According to GGA-PBEsol, wurtzite AlN alloyed with Be and Sn at 16.7% and 16.7% of the cation sites, respectively (fully relaxed, single Al32Be8Sn8N48 SQS) has a piezoelectrically stiffened longitudinal sound velocity along the c axis of 9.13 km/s. According to r²SCAN, wurtzite Al0.67Sc0.33N with Zn on 2.08% of the cation sites and O on 2.08% of the anion sites (stress-free, one quasi-random Al31Sc16ZnN47O cell) has a piezoelectrically stiffened longitudinal sound velocity along the c axis of 8.68 km/s. At the HSE level, wurtzite AlN alloyed with Zn and Ta at 4.17% and 2.08% of the cation sites, respectively (fully relaxed, single Al45Zn2TaN48 SQS) shows a piezoelectrically stiffened longitudinal sound velocity along the c axis of 10.36 km/s. According to HSE, wurtzite Al0.67Sc0.33N alloyed with Mg and Si at 8.33% and 8.33% of the cation sites, respectively (fully relaxed, single Al24Sc16Si4Mg4N48 SQS) has a piezoelectrically stiffened longitudinal sound velocity along the c axis of 8.61 km/s. At the LDA level, wurtzite AlN alloyed with Zn and Zr at 8.33% and 8.33% of the cation sites, respectively ((0001) film, εxx = εyy = +2%, single SQS cell (Al40Zn4Zr4N48)) (remark: not checked against measurements) shows a piezoelectrically stiffened longitudinal sound velocity along the c axis of 9.01 km/s. According to LDA, wurtzite GaN alloyed with Zn and Ti at 16.7% and 16.7% of the cation sites, respectively ((0001) film, εxx = εyy = +2%, single SQS cell (Ga32Zn8Ti8N48)) (remark: not checked against measurements) has a piezoelectrically stiffened longitudinal sound velocity along the c axis of 7.21 km/s. According to GGA-PBEsol, wurtzite AlN alloyed with Zn and Ta at 25% and 12.5% of the cation sites, respectively (fully relaxed, single Al30Zn12Ta6N48 SQS) has a piezoelectrically stiffened longitudinal sound velocity along the c axis of 7.47 km/s. At the HSE level, wurtzite GaN doped with 16.7% Y on the cation sites (fully relaxed, single Ga40Y8N48 SQS) (remark: not checked against measurements) shows a piezoelectrically stiffened longitudinal sound velocity along the c axis of 7.16 km/s. At the LDA level, wurtzite Al0.67Sc0.33N doped with 16.7% B on the cation sites ((0001) film, εxx = εyy = 0%, single SQS cell (Al24Sc16B8N48)) (remark: not checked against measurements) shows a piezoelectrically stiffened longitudinal sound velocity along the c axis of 8.30 km/s. According to r2SCAN+rVV10, wurtzite GaN with Sr on 4.17% of the cation sites and Ti on 4.17% of the cation sites (stress-free, one quasi-random Ga44Sr2Ti2N48 cell) (remark: not checked against measurements) has a piezoelectrically stiffened longitudinal sound velocity along the c axis of 7.74 km/s. At the LDA level, wurtzite GaN alloyed with Sr and Ge at 25% and 25% of the cation sites, respectively (fully relaxed, single Ga24Sr12Ge12N48 SQS) (remark: not checked against measurements; the gap is narrow, which makes responses unsure) shows a piezoelectrically stiffened longitudinal sound velocity along the c axis of 6.42 km/s. According to GGA-PBEsol, wurtzite AlN doped with 16.7% Y on the cation sites (fully relaxed, single Al40Y8N48 SQS) has a piezoelectrically stiffened longitudinal sound velocity along the c axis of 8.97 km/s. At the r²SCAN level, wurtzite AlN alloyed with Ca and Ti at 8.33% and 8.33% of the cation sites, respectively ((0001) film, εxx = εyy = -2%, single SQS cell (Al40Ca4Ti4N48)) (remark: not checked against measurements) shows a piezoelectrically stiffened longitudinal sound velocity along the c axis of 10.32 km/s. According to GGA-PBEsol, wurtzite AlN alloyed with Zn and Ti at 16.7% and 16.7% of the cation sites, respectively ((0001) film, εxx = εyy = -2%, single SQS cell (Al32Zn8Ti8N48)) (remark: not checked against measurements) has a piezoelectrically stiffened longitudinal sound velocity along the c axis of 9.31 km/s. At the r²SCAN level, wurtzite AlN doped with 33.3% In on the cation sites ((0001) film, εxx = εyy = 0%, single SQS cell (Al32In16N48)) (remark: not checked against measurements) shows a piezoelectrically stiffened longitudinal sound velocity along the c axis of 8.45 km/s. At the HSE level, wurtzite Ga0.75Sc0.25N doped with 33.3% Al on the cation sites (fully relaxed, single Ga20Al16Sc12N48 SQS) (remark: not checked against measurements) shows a piezoelectrically stiffened longitudinal sound velocity along the c axis of 8.10 km/s. According to r2SCAN+rVV10, wurtzite GaN with Zn on 8.33% of the cation sites and O on 8.33% of the anion sites (stress-free, one quasi-random Ga44Zn4N44O4 cell) (remark: not checked against measurements) has a piezoelectrically stiffened longitudinal sound velocity along the c axis of 7.99 km/s. According to LDA, wurtzite Al0.67Sc0.33N with Y on 8.33% of the cation sites ((0001) film at +3% biaxial strain, one quasi-random Al28Sc16Y4N48 cell) (remark: not checked against measurements) has a piezoelectrically stiffened longitudinal sound velocity along the c axis of 7.74 km/s. At the GGA-PBEsol level, wurtzite AlN with Ti on 8.33% of the cation sites and C on 8.33% of the anion sites (stress-free, one quasi-random Al44Ti4C4N44 cell) shows a piezoelectrically stiffened longitudinal sound velocity along the c axis of 10.07 km/s. At the r²SCAN level, wurtzite ZnO doped with 66.7% Mg on the cation sites ((0001) film, εxx = εyy = -2%, single SQS cell (Mg32Zn16O48)) (remark: not checked against measurements) shows a piezoelectrically stiffened longitudinal sound velocity along the c axis of 7.90 km/s. At the LDA level, wurtzite GaN doped with 12.5% B on the cation sites (fully relaxed, single Ga42B6N48 SQS) (remark: not checked against measurements) shows a piezoelectrically stiffened longitudinal sound velocity along the c axis of 8.40 km/s. At the r2SCAN+rVV10 level, wurtzite GaN doped with 33.3% Lu on the cation sites ((0001) film, εxx = εyy = -3%, single SQS cell (Ga32Lu16N48)) (remark: not checked against measurements) shows a piezoelectrically stiffened longitudinal sound velocity along the c axis of 6.08 km/s. At the HSE level, w-AlN:In with In at 8.33% of cation sites, located in every other (0001) cation plane (σ = 0, Al44In4N48 supercell) shows a piezoelectrically stiffened longitudinal sound velocity along the c axis of 10.32 km/s. At the r2SCAN+rVV10 level, wurtzite AlN alloyed with Zn and Sn at 25% and 25% of the cation sites, respectively (fully relaxed, single Al24Zn12Sn12N48 SQS) shows a piezoelectrically stiffened longitudinal sound velocity along the c axis of 8.08 km/s. According to r2SCAN+rVV10, wurtzite Al0.83Sc0.17N with Gd on 12.5% of the cation sites (stress-free, one quasi-random Al34Sc8Gd6N48 cell) has a piezoelectrically stiffened longitudinal sound velocity along the c axis of 8.09 km/s. At the r2SCAN+rVV10 level, wurtzite AlN alloyed with Li and Ti at 8.33% and 16.7% of the cation sites, respectively (fully relaxed, single Al36Ti8Li4N48 SQS) shows a piezoelectrically stiffened longitudinal sound velocity along the c axis of 9.45 km/s. According to LDA, wurtzite Al0.75Sc0.25N with Mg on 6.25% of the cation sites and compensating vacancies on 2.08% of the N sites (stress-free, one quasi-random Al33Sc12Mg3N47 cell) has a piezoelectrically stiffened longitudinal sound velocity along the c axis of 8.80 km/s. At the HSE level, wurtzite GaN alloyed with Mg and Hf at 8.33% and 8.33% of the cation sites, respectively (fully relaxed, single Ga40Mg4Hf4N48 SQS) (remark: not checked against measurements) shows a piezoelectrically stiffened longitudinal sound velocity along the c axis of 7.31 km/s. According to LDA, AlN:P (wurtzite, 4.17% of anion sites substituted) (σ = 0, Al48P2N46 supercell) has a piezoelectrically stiffened longitudinal sound velocity along the c axis of 10.87 km/s. According to r2SCAN+rVV10, w-AlN with 6.25% O on the anion sublattice and 2.08% compensating vacancies on the cation sublattice ((0001) film, biaxial misfit strain +2%, Al47N45O3 computational cell) (remark: not checked against measurements) has a piezoelectrically stiffened longitudinal sound velocity along the c axis of 10.48 km/s. According to GGA-PBEsol, wurtzite AlN with Gd on 33.3% of the cation sites ((0001) film at -2% biaxial strain, one quasi-random Al32Gd16N48 cell) (remark: not checked against measurements) has a piezoelectrically stiffened longitudinal sound velocity along the c axis of 6.89 km/s. According to GGA-PBEsol, vacancy-compensated Mg-doped wurtzite AlN (Mg on 6.25% of cation sites, vacancies on 2.08% of N sites) (fully relaxed, single Al45Mg3N47 SQS) has a piezoelectrically stiffened longitudinal sound velocity along the c axis of 10.40 km/s.